Simulation summary

zirconium cobalt sulfide Zr2CoS4 (Cm) by r2SCAN => lattice constant a 13.22 Å, lattice constant b 3.663 Å, lattice constant c 6.322 Å, β of the conventional cell 117.9 °
wadsleyite (Mg2SiO4) (Imma), indium substitutional on silicon (In_{Si}), 1 in 4 by HSE06 => lattice constant a 5.806 Å, lattice constant b 11.68 Å, lattice constant c 8.398 Å, mean distance from the doped site to its 4 nearest neighbours 2.027 Å, change in volume per atom 5.835 %